Task: estimate the r²SCAN+U result for Sr2VWO6 (No. 14).
Answer: density 6.82 g/cm³ and energy above competing phases -18 meV/atom